Simulation summary

| crystal | system | method | remark | ⁷¹Ga quadrupole coupling C_Q (eQV_zz/h) [MHz] |
|---|---|---|---|---|
| amorphous InGaZnO4 | Ga atom (bonded to 5 O and 1 H; to 5 O without the defect; 1.95 Å from the defect) at an O vacancy holding one H (charge -1; as H on metal; the missing O was bonded to 2 Ga and 2 Zn; nearest metals Zn at 2.0 Å, Ga at 2.0 Å, Zn at 2.0 Å, Ga at 2.4 Å and Zn at 3.3 Å) | HSE06 on r2SCAN geometries | such values missed their lab check; a learned potential made the glass; metals trap two of the electrons, and in HSE06 such forms are almost never as stable as charge +1 | -19.3 |